First-principles data

compound  space group  case  functional  mean distance to the nearest neighbour [Å]  shortest distance from Ge to its first shell of neighbours [Å]  longest distance from Ge to its first shell of neighbours [Å]
hexagonal Ni2Ge  P6_3/mmc, #194  +1% biaxial strain in the (11-20) plane, other dimensions held  DFT-r2SCAN  2.385  2.307  2.658